Computed values

hydrogenated a-Si containing 10 atomic percent hydrogen (represented by H12Si108), reaction Si-Si + H2 → Si-H + H-Si of one molecule with one Si-Si bond, at one 2.44 Å bond picked as typical, with the attacked Si bonded to 4 Si, and the leaving Si to 4 Si at angles of 99°, 107° and 132° to the bond, at the transition state | r2SCAN+rVV10 (remark: a learned potential made the glass; other bonds change too; the highest of 4 saddles) | d(Si_attacked–Si_leaving): 2.44 Å | Si–H attack distance (target atom to the attacking atom of the molecule): 1.80 Å | distance d(H–H) between the molecule's attacking atom and the atom being transferred: 2.34 Å | d(Si_leaving–H_transferred): 3.30 Å